DFT results

crystal & symmetry & system & functional & remark & result \\
\hline
Ir2 Ni1 & P$\bar{3}$m1, No. 164 & (0001) slab, 19.2-Å-thick slab & PBE & - & mean nearest-neighbor separation 2.584 Å; slab thickness between the outermost nuclei 16.88 Å; shortest nearest-neighbor distance 2.562 Å \\
CaBe2Ge2-type LaNi$_2$As$_2$ & - & (100) slab, 4.2-Å-thick slab & PBEsol & - & mean nearest-neighbor separation 2.428 Å; slab thickness between the outermost nuclei 2.710 Å; shortest nearest-neighbor distance 2.330 Å \\
C2 P1 Ta1 & R3m, No. 160 & (11$\bar{2}$0) slab, 12.1-Å-thick slab & PBEsol & doubtful: the cells may differ in a second way, such as a distortion that only some of them made, so their differences needn't come from the stated change & mean nearest-neighbor separation 1.862 Å; shortest nearest-neighbor distance 1.742 Å \\
As1 B1 Co2 W2 & Pmn2$_1$, No. 31 & (100) slab, 3.4-Å-thick slab & PBEsol & - & mean nearest-neighbor separation 2.160 Å; slab thickness between the outermost nuclei 2.899 Å; shortest nearest-neighbor distance 1.928 Å \\
Ga1 In1 O3 & R$\bar{3}$, No. 148 & (0001) slab, 9.4-Å-thick slab & PBEsol & - & mean nearest-neighbor separation 1.984 Å; slab thickness between the outermost nuclei 7.194 Å; shortest nearest-neighbor distance 1.908 Å \\
Ni2GeSi & P21/m & (010) surface, 6.8 Å film & PBE & - & mean nearest-neighbor separation 2.287 Å; slab thickness between the outermost nuclei 5.302 Å; shortest nearest-neighbor distance 2.255 Å \\
hcp Cu & - & (0001) slab, 6.2-Å-thick slab & PBEsol & - & mean nearest-neighbor separation 2.507 Å; slab thickness between the outermost nuclei 4.087 Å; shortest nearest-neighbor distance 2.507 Å \\
Co2 Fe2 Mn1 & Immm, No. 71 & (001) slab, 18.4-Å-thick slab & PBEsol & doubtful & mean nearest-neighbor separation 2.412 Å; slab thickness between the outermost nuclei 17.05 Å; shortest nearest-neighbor distance 2.371 Å \\